Calculated properties

compound	space group	method	density of states within about 0.2 eV of the Fermi energy [states/eV per atom]
AgAl₆	R3̄m	LDA	0.370